Computed values

Cu$_{2}$CaSi$_{2}$ (I4/mmm, no. 139) by r2SCAN -> maximum phonon energy 51 meV
Ba3WO6 (P-1), electrons by r2SCAN with spin–orbit coupling -> thermopower S with 1e+18 carriers/cm³ at 900 K -715 μV K⁻¹, thermopower S with 1e+19 carriers/cm³ at 900 K -517 μV K⁻¹, thermopower S with 1e+20 carriers/cm³ at 900 K -321 μV K⁻¹, thermopower S with 1e+21 carriers/cm³ at 900 K -138 μV K⁻¹
CrAg$_{3}$O$_{4}$Cl (P4/nmm, no. 129), holes by r2SCAN with spin–orbit coupling (remark: The undoped crystal's own electrons and holes change the coefficient by 10 μV/K or more up to 10¹⁸ per cm³ at 900 K, and the second set's often at heavier doping and lower temperature too. Those values hang on the gap, and on giving electrons and holes the same relaxation time. r2SCAN usually makes a gap too narrow. HSE06 gives these bands a gap of 2.25 eV) -> (PF/τ)_max (300 K) 23 ×10¹⁰ W/(m K² s), (PF/τ)_max (600 K) 38 ×10¹⁰ W/(m K² s), (PF/τ)_max (900 K) 49 ×10¹⁰ W/(m K² s)
TaYB$_{4}$ (P6/mmm, no. 191) by r2SCAN -> a-axis plasma energy 5.1 eV, ħω_p,c 3.7 eV